Calculated properties

wurtzite AlN with Li on 2.08% of the cation sites and Si on 4.17% of the cation sites, stress-free, one quasi-random Al45Si2LiN48 cell by LDA (remark: the same calculation in r2SCAN+rVV10 missed its lab check) => thickness-mode electromechanical coupling coefficient kt² 8.2 %
wurtzite GaN with 33.3% Sc on the cation sublattice, (0001)-oriented film at -1% biaxial strain, single Ga<sub>32</sub>Sc<sub>16</sub>N<sub>48</sub> special quasirandom structure by PBEsol (remark: not checked against measurements) => thickness-mode electromechanical coupling coefficient kt² 6.0 %
Mg-Hf co-doped wurtzite AlN with 8.33% Mg and 8.33% Hf on the cation sites, (0001)-oriented film at -1% biaxial strain, single Al<sub>40</sub>Mg<sub>4</sub>Hf<sub>4</sub>N<sub>48</sub> special quasirandom structure by LDA (remark: the same calculation in r2SCAN+rVV10 missed its lab check) => thickness-mode electromechanical coupling coefficient kt² 9.8 %
Y-doped wurtzite AlN with Y on 16.7% of cation sites, confined to alternate (0001) planes, unstrained Al<sub>40</sub>Y<sub>8</sub>N<sub>48</sub> supercell by HSE06 (remark: the same calculation in r2SCAN+rVV10 missed its lab check) => thickness-mode electromechanical coupling coefficient kt² 8.9 %
Mg-Sn co-doped wurtzite AlN with 16.7% Mg and 16.7% Sn on the cation sites, zero stress, one Al<sub>32</sub>Mg<sub>8</sub>Sn<sub>8</sub>N<sub>48</sub> special quasirandom structure (SQS) by PBEsol (remark: the same calculation in r2SCAN+rVV10 missed its lab check) => thickness-mode electromechanical coupling coefficient kt² 8.1 %
wurtzite AlN with Y on 8.33% of the cation sites, with the dopants confined to every second basal plane, stress-free, Al44Y4N48 cell by HSE06 (remark: the same calculation in r2SCAN+rVV10 missed its lab check) => thickness-mode electromechanical coupling coefficient kt² 8.2 %
Li-Ta co-doped wurtzite AlN with 8.33% Li and 8.33% Ta on the cation sites, zero stress, one Al<sub>40</sub>Li<sub>4</sub>Ta<sub>4</sub>N<sub>48</sub> special quasirandom structure (SQS) by r²SCAN (remark: the same calculation in r2SCAN+rVV10 missed its lab check) => thickness-mode electromechanical coupling coefficient kt² 12.8 %
wurtzite Al<sub>0.83</sub>Sc<sub>0.17</sub>N with 4.17% Gd on the cation sublattice, zero stress, one Al<sub>38</sub>Sc<sub>8</sub>Gd<sub>2</sub>N<sub>48</sub> special quasirandom structure (SQS) by PBEsol (remark: the same calculation in r2SCAN+rVV10 missed its lab check) => thickness-mode electromechanical coupling coefficient kt² 13.1 %
wurtzite GaN with 16.7% Y on the cation sublattice, (0001)-oriented film at +1% biaxial strain, single Ga<sub>40</sub>Y<sub>8</sub>N<sub>48</sub> special quasirandom structure by PBEsol (remark: not checked against measurements) => thickness-mode electromechanical coupling coefficient kt² 7.5 %
Mg-Hf co-doped wurtzite GaN with 16.7% Mg and 16.7% Hf on the cation sites, zero stress, one Ga<sub>32</sub>Mg<sub>8</sub>Hf<sub>8</sub>N<sub>48</sub> special quasirandom structure (SQS) by r²SCAN+rVV10 (remark: not checked against measurements) => thickness-mode electromechanical coupling coefficient kt² 9.1 %
Hf-doped wurtzite GaN with Hf on 6.25% of cation sites and charge-compensating vacancies on 2.08% of cation sites, zero stress, one Ga<sub>44</sub>Hf<sub>3</sub>N<sub>48</sub> special quasirandom structure (SQS) by HSE06 (remark: not checked against measurements) => thickness-mode electromechanical coupling coefficient kt² 2.3 %
Zn-Si co-doped wurtzite GaN with 4.17% Zn and 4.17% Si on the cation sites, zero stress, one Ga<sub>44</sub>Zn<sub>2</sub>Si<sub>2</sub>N<sub>48</sub> special quasirandom structure (SQS) by r²SCAN+rVV10 (remark: not checked against measurements) => thickness-mode electromechanical coupling coefficient kt² 1.6 %
wurtzite AlN with 6.25% B on the cation sublattice, zero stress, one Al<sub>45</sub>B<sub>3</sub>N<sub>48</sub> special quasirandom structure (SQS) by PBEsol (remark: the same calculation in r2SCAN+rVV10 missed its lab check) => thickness-mode electromechanical coupling coefficient kt² 6.7 %
wurtzite GaN with La on 33.3% of the cation sites, (0001) film at 0% biaxial strain, one quasi-random Ga32La16N48 cell by r²SCAN (remark: not checked against measurements) => thickness-mode electromechanical coupling coefficient kt² 2.4 %
Zn-Ti co-doped wurtzite AlN with 8.33% Zn and 8.33% Ti on the cation sites, (0001)-oriented film at -3% biaxial strain, single Al<sub>40</sub>Zn<sub>4</sub>Ti<sub>4</sub>N<sub>48</sub> special quasirandom structure by r²SCAN (remark: the same calculation in r2SCAN+rVV10 missed its lab check) => thickness-mode electromechanical coupling coefficient kt² 2.7 %
wurtzite Al<sub>0.75</sub>Sc<sub>0.25</sub>N with 8.33% La on the cation sublattice, (0001)-oriented film at -1% biaxial strain, single Al<sub>32</sub>Sc<sub>12</sub>La<sub>4</sub>N<sub>48</sub> special quasirandom structure by PBEsol (remark: the same calculation in r2SCAN+rVV10 missed its lab check) => thickness-mode electromechanical coupling coefficient kt² 14.1 %